Calculated properties

formula & space group & case & functional & remark & result \\
\hline
a free-standing (001) film of 6 cation layers cut from monoclinic (P21/c) Hf0.5Zr0.5O2 & - & Hf and Zr in alternate planes, 2×1 cell, bare, doped with 1 Ta for Hf and 1 N for O per 53 Å² cell, dopants in the outermost cation layer at the face with the lower vacuum level before doping & LDA on r²SCAN+rVV10 geometries & not checked against measurements & dissolution energy of monoclinic TaON in the host, releasing monoclinic HfO2 -0.074 eV per Ta; change with doping in E_vac(high) − E_vac(low), with high and low denoting the faces as ranked before doping 0.36 eV \\
isolated Ag atom adsorbed on the basal plane of single-layer 1T-HfS2 & - & - & rev-vdW-DF2 & the same calculation in r2SCAN+rVV10 missed its lab check on metal adatoms & E_ads (vs. isolated atom, negative = bound) -1.311 eV \\
amorphous multicomponent oxide with In, Ga and Zn cations in a mole ratio of 2:3:1 & - & In atom (with a share of the trapped electrons; neighbours O at 2.08, 2.11 and 2.18 Å; nearest metal Ga at 2.71 Å; 1.66 Å from the defect) at an O vacancy (charge 0; the missing O was bonded to 2 In and 1 Ga; nearest metals Ga at 1.5 Å, In at 1.7 Å, In at 2.5 Å, Ga at 2.8 Å and Zn at 3.1 Å) & LAK on r²SCAN geometries & such values missed their lab check, which had only other elements; a learned potential made the glass & ¹¹⁵In NMR quadrupolar coupling parameter C_Q -390 MHz; quadrupole asymmetry parameter η 0.33 \\
zinc-blende Si0.5Ge0.5 & - & Co_{Si} defect, an ordered alloy, charge -1, spin 1, about Cs symmetry, nucleus: Si with 4 Ge at 2.39 to 2.41 Å, 3.93 Å from the atom with the most spin, mean of 4 alike & PBEsol on HSE06 geometries & the isotropic part lacks core polarization & A_iso(²⁹Si) -10.0 MHz; anisotropic ²⁹Si hyperfine constant b (A∥ = a + 2b) -1.41 MHz \\
CCH2CH2C on Ir(111) with 3.9 preadsorbed N atoms per nm² & - & slab area 1.03 × 10⁻¹⁴ cm² per cell & optB88-vdW//rev-vdW-DF2 & the same calculation in rev-vdW-DF2 missed its lab check on clean surfaces & ΔE_form (ref. CH4(g) and H2(g)) 3.55 eV; adsorption energy difference from the bare surface (positive if weaker) 0.78 eV \\
alpha-Al2O3 & R-3c & Hf on Al's site next to Hf on Al's site, charge -1, spin 1/2, about Ci symmetry, nucleus: O with 3 Al at 1.83 to 2.11 Å and 1 Hf at 2.13 Å, 2.13 Å from the atom with the most spin, mean of 2 alike & hybrid DFT (HSE06) & - & isotropic hyperfine interaction with the oxygen-17 nucleus -5.10 MHz; ¹⁷O anisotropic hfi parameter (A∥ − a)/2 -4.24 MHz; eQV_zz/h at the ¹⁷O nucleus 2.77 MHz; η 0.61; Voronoi spin population of the atom 0.051 electrons; s-projected spin magnetization within the atom's PAW sphere 0.001 electrons \\
polar Pca2₁ phase of HfO2 with 3.12 cat.% Si and 3.12 cat.% Ti & - & stress-free boundary conditions, one quasirandom Hf30SiTiO64 simulation cell, whole-cell polarization switching that swaps polar and spacer layers & r²SCAN+rVV10 & - & mean anion displacement between the two polarization states, relative to the cations 0.510 Å; average dynamical charge per anion along the switching path -1.93 e \\
an intermediate of the gas-phase ligand exchange Zr(CH3)F3 + Al(CH3)3 → Zr(CH3)2F2 + Al(CH3)2F & - & singlet, with both the old and the new bonds, off the path & ωB97X-D3(BJ) & - & entropy difference ΔS vs. free reactants (298 K, 1 bar) -181.9 J/(mol K); Zr–C bond length (additional bond between the reactants) 2.72 Å; Mayer bond order of the additional Zr–C bond between the two reactants 0.26; Hirshfeld fragment charge (first reactant) -0.15 e \\
adsorbate-free Y2O3(111) in the bixbyite structure & - & surface Y atom (bonded to 5 O, and to Br of the adsorbate; 0.9 Å below the adsorbate-free surface's top heavy atom; one of 3 alike) beside reacted HBr (split into Br (on Y) and H (on O)), surface concentration Γ = 0.52 nm⁻² & PBEsol ΔSCF on r²SCAN+rVV10 geometries & its lab check passed, but had no case like this; its calibration, in a metal, may not carry over; other products may be lower; less sure for a transition metal in a compound & Y 3d5/2 BE (vs. E_vac of the adsorbate-free surface, one-point calibration to experiment) 160.93 eV \\
β-Ga2O3(-201) capped with amorphous Al2O3 & - & Ga atom (bonded to 5 O at 1.84 to 2.07 Å; 2.3 Å from the defect's centre; 6.9 Å into the β-Ga2O3 from the other interface) at an O vacancy (charge +2; 6.0 Å into the β-Ga2O3 from the interface) in a stack & r²SCAN ΔSCF on HSE06 geometries & atoms' shifts narrowly missed their lab check; one small model of the interface; the glass has partly ordered & Ga 2p core-level binding-energy shift vs. the mean line in undefected β-Ga2O3 0.80 eV \\
bare monoclinic HfO2(-111) & - & Ge atom (in Cl3Ge; bonded to 3 Cl, and to O of the surface) of reacted GeCl4 (split into Cl3Ge (on Hf and O) and Cl (on Hf)), coverage 0.76 per nm² & r²SCAN ΔSCF on r²SCAN+rVV10 geometries & not checked against measurements; a 3p hole stands in for the 3d one; other products may be lower; less sure, as electrons probably drifted into a level that the hole pulls down & XPS chemical shift of Ge 3d5/2 vs. Ge bonded to 4 Cl in GeCl4(g) -1.16 eV; screening contribution to the Ge 3d5/2 binding energy shift with respect to Ge bound to 4 Cl atoms in gaseous GeCl4 -1.20 eV \\
O-decorated Σ5(001) twist GB in fcc-Al & - & interstitially segregated, 2.51 solute atoms per square nanometre & r²SCAN + Landauer transport & this method missed its lab check on pure metals' clean boundaries; the solute changed the boundary's structure; may not be converged & added area-specific resistance vs. the undoped boundary 0.093 fΩ m²; ASR (area-specific resistance) 0.375 fΩ m²; average reflection probability R 35.4 %; Landauer–Büttiker conductance per unit area 0.9446 ×10¹⁵ S/m² \\